* diamond cubic Si in Fd-3m, $\mathrm{C_{Si}}$–$\mathrm{Au_{Si}}$ complex, defect charge of +1: r2SCAN meta-GGA (remark: such values missed their lab check; one k-point can split like atoms by about 0.3 eV; the frozen core may make Si's shifts 10 to 20% too large) Si 2p binding energy shift from the defect-free crystal in the initial-state approximation, for one atom 4.5 Å from the defect centre (lower value of 2 site types at this distance) -0.02 eV, average initial-state Si 2p core-level shift (CLS, binding-energy scale) from pristine bulk for 2 atoms in the shell 4.5 Å from the defect center, higher in value of the shell's 2 environments 0.06 eV
* α-quartz SiO$_{2}$ in P3$_{2}$21, point defect $\mathrm{Cd_{Si}}$, defect charge of -2: r2SCAN meta-GGA (remark: such values missed their lab check; the frozen core may make Si's shifts 10 to 20% too large) initial-state Si 2p core-level binding energy shift relative to the pristine crystal, averaged over 3 atoms at 3.2 Å from the defect center (lower value of 2 inequivalent site types at that distance) -2.53 eV, initial-state Si 2p core-level binding energy shift relative to the pristine crystal for an atom 3.2 Å from the defect center (higher value of 2 inequivalent site types at that distance) -2.48 eV
* 4H-SiC in P6$_{3}$mc, $\mathrm{O_{i}}$–$\mathrm{F_{i}}$ complex, 4H, q = -1, C site (4 × Si at 1.88–1.90 Å): r2SCAN meta-GGA (remark: such values missed their lab check; the frozen core may make Si's shifts 10 to 20% too large) Si 2p E$_{B}$(defective) − E$_{B}$(pristine) in the initial-state picture for an atom 1.4 Å from the defect centre -0.15 eV, initial-state Si 2p core-level binding-energy shift relative to the perfect crystal, averaged over 2 atoms 2.4 Å from the defect center -0.56 eV, Si 2p binding energy shift from the defect-free crystal in the initial-state approximation, for one atom 2.8 Å from the defect centre (lower value of 2 site types at this distance) -0.28 eV, average initial-state Si 2p core-level shift (CLS, binding-energy scale) from pristine bulk for 2 atoms in the shell 2.8 Å from the defect center, higher in value of the shell's 2 environments -0.15 eV, Si 2p E$_{B}$(defective) − E$_{B}$(pristine) in the initial-state picture for an atom 4.2 Å from the defect centre -0.55 eV
* β-Si$_{3}$N$_{4}$ in P6$_{3}$/m, $\mathrm{H_{i}}$–$\mathrm{Si_{N}}$ complex, net charge 0, at the N lattice position having 3 Si atoms 1.73 to 1.74 Å away: r2SCAN meta-GGA (remark: such values missed their lab check; the frozen core may make Si's shifts 10 to 20% too large) Si 2p E$_{B}$(defective) − E$_{B}$(pristine) in the initial-state picture for an atom 0.7 Å from the defect centre -3.43 eV, initial-state Si 2p core-level binding energy shift relative to the pristine crystal, averaged over 2 atoms at 2.4 Å from the defect center (lower value of 2 inequivalent site types at that distance) -0.87 eV, initial-state Si 2p core-level binding energy shift relative to the pristine crystal for an atom 2.4 Å from the defect center (higher value of 2 inequivalent site types at that distance) -0.54 eV, Si 2p E$_{B}$(defective) − E$_{B}$(pristine) in the initial-state picture for an atom 2.8 Å from the defect centre 0.17 eV, Si 2p E$_{B}$(defective) − E$_{B}$(pristine) in the initial-state picture for an atom 3.7 Å from the defect centre 0.08 eV
* zinc blende Si$_{0.5}$Ge$_{0.5}$, $\mathrm{O_{i}}$–$\mathrm{B_{Si}}$ complex, ordered alloy, charge state -1: r2SCAN meta-GGA (remark: such values missed their lab check; one k-point can split like atoms by about 0.3 eV) Si 2p E$_{B}$(defective) − E$_{B}$(pristine) in the initial-state picture for an atom 5.3 Å from the defect centre -0.15 eV, Si 2p E$_{B}$(defective) − E$_{B}$(pristine) in the initial-state picture for an atom 5.4 Å from the defect centre -0.28 eV